Computed values

compound, symmetry, theory, result
BaNiIrCu, R3m, r²SCAN, mean Bader basin volume (Ba) 27.6 Å³; mean Bader basin volume (Ni) 15.1 Å³; mean Bader basin volume (Ir) 26.2 Å³; mean Bader basin volume (Cu) 15.0 Å³
La4IrSn8, Pmm2, r²SCAN, mean Bader basin volume (La) 24.2 Å³; mean Bader basin volume (Ir) 26.0 Å³; mean Bader basin volume (Sn) 31.1 Å³
CsK2CdBr5, I4/mcm, r2SCAN+rVV10, mean Bader basin volume (Cs) 38.1 Å³; mean Bader basin volume (K) 21.6 Å³; mean Bader basin volume (Cd) 20.6 Å³; mean Bader basin volume (Br) 41.0 Å³
C6HN2OS4, Fdd2, r2SCAN+rVV10, mean Bader basin volume (C) 8.5 Å³; mean Bader basin volume (H) 5.4 Å³; mean Bader basin volume (O) 16.8 Å³; mean Bader basin volume (N) 14.6 Å³; mean Bader basin volume (S) 21.4 Å³
Ba2Eu2ZnPtO8, Pnma, r²SCAN, mean Bader basin volume (Ba) 23.0 Å³; mean Bader basin volume (Eu) 14.6 Å³; mean Bader basin volume (Zn) 9.5 Å³; mean Bader basin volume (Pt) 12.1 Å³; mean Bader basin volume (O) 13.0 Å³
Pt2Bi3Te, P21, r2SCAN+rVV10, mean Bader basin volume (Pt) 23.4 Å³; mean Bader basin volume (Bi) 25.7 Å³; mean Bader basin volume (Te) 27.2 Å³
CsNaTiTe3, C2/c, r2SCAN+rVV10, mean Bader basin volume (Cs) 40.8 Å³; mean Bader basin volume (Na) 10.5 Å³; mean Bader basin volume (Ti) 12.1 Å³; mean Bader basin volume (Te) 52.1 Å³
Bi14WO24, I4/m, r²SCAN, mean Bader basin volume (Bi) 19.4 Å³; mean Bader basin volume (W) 16.6 Å³; mean Bader basin volume (O) 14.6 Å³